Simulation summary

With harmonic transition-state theory on rev-vdW-DF2, we obtain for SiClCH3* dissociation into CH3* and SiCl* on the Co/Si-terminated CoSi2(110) surface (remark: this method missed its lab check on barriers) a log10 of the forward rate coefficient in s⁻¹ at 200 °C of 2.4, a log10 of the forward rate coefficient in s⁻¹ at 300 °C of 4.1, a log10 of the forward rate coefficient in s⁻¹ at 400 °C of 5.3 and a lg(k_rev/s⁻¹) at 300 °C, site-normalised, unit coverages of 2.8.

Calculations on the elementary step SiH3Cl(ads) → SiH2Cl(ads) + H(ads) on NiSi(111) terminated by both Ni and Si, at a 1-dimethylamino-2-propoxide precoverage of 1.9 nm⁻² (1.54 nm² cell, dmap: 1-dimethylamino-2-propoxide) with harmonic transition-state theory on RPBE//rev-vdW-DF2 (remark: the layer has a lower arrangement that the search missed; the reactant is unbound in this method, so this means little) yield a log10 of the forward rate coefficient in s⁻¹ at 200 °C of 11.2, a log10 of the forward rate coefficient in s⁻¹ at 300 °C of 11.4 and a log10 of the forward rate coefficient in s⁻¹ at 400 °C of 11.6.

With harmonic transition-state theory on RPBE//rev-vdW-DF2, we obtain for H2O* → OH* + H* on Ir(111) at a MeCp precoverage of 1.9 nm⁻² (periodic surface cell of 1.61 square nanometres) a log10 of the forward rate coefficient in s⁻¹ at 200 °C of 2.1, a log10 of the forward rate coefficient in s⁻¹ at 300 °C of 3.6, a log10 of the forward rate coefficient in s⁻¹ at 400 °C of 4.7 and a lg(k_rev/s⁻¹) at 300 °C, site-normalised, unit coverages of 8.5.

Calculations on the surface reaction SiH2Cl2_ad → SiH2Cl_ad + Cl_ad on Si-terminated Mo3Si(110) in the presence of 14.8 coadsorbed F per nm² (periodic surface cell of 1.35 square nanometres) with harmonic transition-state theory on r2SCAN+rVV10//rev-vdW-DF2 (remark: the same calculation in rev-vdW-DF2 missed its lab check on clean surfaces' barriers; the surface itself rearranges; the layer rearranges into a lower form than its reference; it may split as it lands; the layer has a lower arrangement that the search missed; counts from the reactant's rearranged layer; the top may be too high, as its layer is in a higher form than the reactant's; may include a further rebuilding of the surface) yield a log10 of the forward rate coefficient in s⁻¹ at 200 °C of -12.0, a log10 of the forward rate coefficient in s⁻¹ at 300 °C of -7.8 and a log10 of the forward rate coefficient in s⁻¹ at 400 °C of -4.9.

Calculations on the reaction Ru(C6H6)(chd)* → Ru(chd)* + C6H6* on Al-terminated RuAl(100) precovered with 16.1 H per nm² (1.61 nm² cell, chd: 1,3-cyclohexadiene) with harmonic transition-state theory on rev-vdW-DF2 (remark: this method missed its lab check on clean surfaces' barriers; DFT didn't follow the whole path; may be too fast, as any rise to the separated fragments isn't counted) yield a log10 of the forward rate coefficient in s⁻¹ at 200 °C of -0.1, a log10 of the forward rate coefficient in s⁻¹ at 300 °C of 2.3 and a log10 of the forward rate coefficient in s⁻¹ at 400 °C of 3.9.

With harmonic transition-state theory on RPBE//rev-vdW-DF2, we obtain for the reaction Rh(EtCp)(cod)* → Rh(cyclo[C(CHCH3)CHCHCHCH])(cod)* + H* on Rh(211) precovered with 1.1 (EtCp) per nm² (1.78 nm² cell, cod: 1,5-cyclooctadiene) (remark: an adsorbate's ring lies on the surface, and has nearly left its metal; may be too fast, as any rise to the separated fragments isn't counted; the reactant is unbound in this method, so this means little) a log10 of the forward rate coefficient in s⁻¹ at 200 °C of -7.6, a log10 of the forward rate coefficient in s⁻¹ at 300 °C of -4.2 and a log10 of the forward rate coefficient in s⁻¹ at 400 °C of -1.8.

With harmonic transition-state theory on RPBE//rev-vdW-DF2, we obtain for the dissociation of adsorbed CH3OH to adsorbed CH2OH and H on Sc/Si-terminated ScSi(010) (unit cell with c < a < b) a log10 of the forward rate coefficient in s⁻¹ at 200 °C of -0.9, a log10 of the forward rate coefficient in s⁻¹ at 300 °C of 1.3, a log10 of the forward rate coefficient in s⁻¹ at 400 °C of 2.8, a lg(k_rev/s⁻¹) at 300 °C, site-normalised, unit coverages of 1.2 and a log10 of the reactive sticking probability at 300 °C of -10.8.

With harmonic transition-state theory on RPBE//rev-vdW-DF2, we obtain for the reaction HCOOH* → CHOH* + O* on Ru(0001) precovered with 9.8 O per nm² (1.02 nm² cell) (remark: the barrier may be too high, as the path starts above the reactants' lowest state) a log10 of the forward rate coefficient in s⁻¹ at 200 °C of -5.4, a log10 of the forward rate coefficient in s⁻¹ at 300 °C of -2.4, a log10 of the forward rate coefficient in s⁻¹ at 400 °C of -0.2, a lg(k_rev/s⁻¹) at 300 °C, site-normalised, unit coverages of 5.2 and a log10 of the reactive sticking coefficient at 300 °C, neglecting site blocking by the layer of -18.7.